First-principles data

Formula; System; Theory; Remark; Result
hexagonal La₂O₃(0001) hydroxylated to 10.0 OH groups/nm²; "O atom (in C4H13N2OTi; bonded to H and Ti; accepting an H bond from O) of the adsorbed product of the step O-Ti(NMe2)3* + H2O → O-Ti(NMe2)2(OH)* + HNMe2 (earlier: Ti(NMe2)4 binds at O-H and loses NMe2 as HNMe2), coverage 0.83 per nm²"; HSE06 ΔSCF on r²SCAN+rVV10 geometries; "its lab check passed, but had no case like this; one of several forms of this termination; the surface is metastable, as it has a lower form; the substrate's O line converged slowly; the product may have lower forms; a little less sure, as it converged slowly"; core-level O 1s binding-energy shift (relative to the substrate's own line) 2.89 eV
amorphous Al₂O₃ with a surface fluorine density of 7.2 nm⁻²; "C atom (bonded to 3 H and N; one of 4 alike) of intact adsorbed SiMe2(NMe2)2, coverage 0.90 per nm²"; PBEsol ΔSCF on r²SCAN+rVV10 geometries; "its lab check passed, but had no case like this; one small patch, and a learned potential made the glass; the surface is metastable, as it has a lower form"; core-level C 1s binding energy (from the vacuum level of the adsorbate-free surface, calibrated to one measured line) 292.46 eV
N_O point defect close to the interface of amorphous Al₂O₃ on amorphous InGaZn₄O₇; 6.4 Å into the amorphous InGaZn4O7 from interface 1, at a site bonded to 1 Ga + 1 In + 2 Zn; r2SCAN; "one site in one model; includes a wider rearrangement of the stack; the same calculation in HSE06 missed its lab check"; "effective correlation energy U (charge +1) 0.24 eV; effective correlation energy U (charge 0) -0.57 eV"
Σ11 (332)[1-10] symmetric tilt grain boundary in rock-salt HfN; -; RPBE; "not checked against measurements; may depend on the cell's size"; grain boundary energy 1.414 J/m²
zircon-type hafnium orthosilicate; (F_O–Si_Hf) defect complex, charge -1; r2SCAN; -; "Bader charge of Si (one atom 3.0 Å from the defect's centre) 3.19 e; Bader charge of O (one atom 3.0 Å from the defect's centre) -1.57 e; Bader charge of Hf (one atom 3.0 Å from the defect's centre) 2.74 e; Bader charge of O (one atom 3.1 Å from the defect's centre) -1.59 e; Bader charge of O (one atom 3.3 Å from the defect's centre) -1.49 e; Bader charge of O (one atom 3.4 Å from the defect's centre) -1.48 e"
elementary step HI* + * → H* + I* on Ir(111) with 5.8 I/nm² pre-adsorbed; 1.03 nm² cell; harmonic transition-state theory on optB88-vdW//rev-vdW-DF2; the same calculation in rev-vdW-DF2 missed its lab check on clean surfaces' barriers; "log10 of the forward rate constant in s⁻¹ (200 °C) 11.3; log10 of the forward rate constant in s⁻¹ (300 °C) 11.6; log10 of the forward rate constant in s⁻¹ (400 °C) 11.8; log10 of the backward rate constant in s⁻¹ (300 °C, per site at unit coverages) 5.0"
reaction Ru(chd)(CO)3* → Ru(CO)3* + chd* on Al/Ru-terminated RuAl(110); chd: 1,3-cyclohexadiene; rev-vdW-DF2; "this method missed its lab check; a lower path, on which other bonds change too, may exist; the barrier may be far too high, as the path may not begin at the reactant's lowest pose; DFT didn't follow the whole path"; "activation barrier from the adsorbed reactant 1.76 eV; energy of the transition state relative to the gas-phase reactant -2.02 eV"
Ga DB (N_3 back-bonds) with added F, Si₃N₄ on polar Al₀.₂₅Ga₀.₇₅N, near-interface; 0.6 Å into the Al0.25Ga0.75N from interface 1, the metal face, (0001), of Al0.25Ga0.75N against Si3N4; HSE06; "one site in one model; shallow levels aren't counted; a lower structure may be missing; the passivant also bonds to other atoms; the carrier is trapped on other atoms nearby"; "stable charge with the Fermi level at the VBM of Al0.25Ga0.75N 2 e; stable charge with the Fermi level at the CBM of Al0.25Ga0.75N 0.00 e"
amorphous In-Ga-Zn oxide (In:Ga:Zn = 3:2:1); "O atom (bonded to 1 In and 2 Ga; 2.77 Å from the defect) at an O vacancy (charge 0; the missing O was bonded to 3 In and 1 Ga; nearest metals Ga at 1.6 Å, In at 2.0 Å, In at 2.6 Å, In at 2.6 Å and In at 3.6 Å)"; r2SCAN; "such values missed their lab check; a learned potential made the glass"; "quadrupole coupling C_Q of ¹⁷O 5.52 MHz; field-gradient asymmetry η 0.19"
bare Al(111) surface; "surface Al atom (bonded to 9 Al, and to O of the adsorbate; 0.1 Å above the adsorbate-free surface's top heavy atom; one of 2 alike) beside reacted CO2 (split into O (on Al) and CO (on Al)), coverage 0.91 per nm²"; PBEsol ΔSCF on r²SCAN+rVV10 geometries; "its lab check passed, but had no case like this; other products may be lower"; "core-level Al 2p3/2 binding energy (from the Fermi level, calibrated to one measured line) 73.10 eV; core-level Al 2p3/2 binding-energy shift (relative to the substrate's own line) 0.46 eV"
gaseous RhOBr; name: bromooxorhodium; G0W0@ωB97X-D3(BJ)//ωB97X-D3(BJ); not checked against measurements; "binding energy of occupied level 7 (counted from the highest, with levels of like energy grouped) 10.9 eV; binding energy of occupied level 8 (counted from the highest, with levels of like energy grouped) 11.5 eV; binding energy of occupied level 9 (counted from the highest, with levels of like energy grouped) 12.1 eV; binding energy of occupied level 10 (counted from the highest, with levels of like energy grouped) 12.1 eV; binding energy of occupied level 11 (counted from the highest, with levels of like energy grouped) 12.5 eV; binding energy of occupied level 12 (counted from the highest, with levels of like energy grouped) 13.4 eV"
4H-silicon carbide; (P_C–V_C) defect complex, on the quasi-cubic site of C and the quasi-cubic site of C, net spin 0 μB at charge +3 and 1 μB at charge +2; r2SCAN; "the pair isn't bound at some charges; such values missed their lab check"; "relaxation energy (charge +3, from the geometry of charge +2) 0.51 eV; Huang Rhys factor (charge +3, from the geometry of charge +2) 12; effective phonon energy (charge +3, along the +3/+2 configuration coordinate) 38 meV; relaxation energy (charge +2, from the geometry of charge +3) 0.53 eV; Huang Rhys factor (charge +2, from the geometry of charge +3) 12; effective phonon energy (charge +2, along the +3/+2 configuration coordinate) 39 meV"